First-principles data

compound & symmetry & case & functional & surface energy [J/m²] \\
\hline
Ca$_3$Ag$_2$Zn (101) & P4/mmm & 3.4 Å slab & PET-MAD-S 1.6 (machine-learned potential) & 0.86 \\